DFT results

Compound	Case	Method	Remark	Energy to remove that O from the film and insert it into the electrode [eV]
a shorted capacitor of polar (Pca21) Hf0.5Zr0.5O2 (001) between Hf-ended HfN(111) electrodes	8 cation planes thick, ordered alloy, rock-salt HfN strained to fit the film, abrupt single-domain model, polarization counted from cubic fluorite, polarized from bottom to top, with one O moved from the film's outermost layer into the electrode at the bottom interface, one per 79 Å², neutral cell	RPBE on r²SCAN+rVV10 geometries	the same calculation in r2SCAN+rVV10 missed its lab check; the electrode is strained by up to 5.3%; the film became distorted at an interface	6.81
a shorted capacitor of polar (Pca21) Hf0.5Zr0.5O2 (001) between Pd(110) electrodes	8 cation planes thick, ordered alloy, fcc Pd strained to fit the film, abrupt single-domain model, polarization counted from cubic fluorite, polarized from bottom to top, with one O moved from the film's outermost layer into the electrode at the bottom interface, one per 79 Å², neutral cell	PBEsol with a finer k-mesh on r²SCAN+rVV10 geometries	the same calculation in r2SCAN+rVV10 missed its lab check; an electrode reconstructed; the defect may be spread over several sites; includes a slide or shear of the stack	2.52